Computed values

- CaRuGa2 in Pnma, (100) surface, 3.7 Å film: r²SCAN near-Fermi-level density of states (DOS, window half-width ≈ 0.2 eV) 0.758 states/eV per atom
- SrLa₂ in I4/mmm: HSE near-Fermi-level density of states (DOS, window half-width ≈ 0.2 eV) 1.054 states/eV per atom, avg. Fermi velocity vF 3.346 10⁵ m/s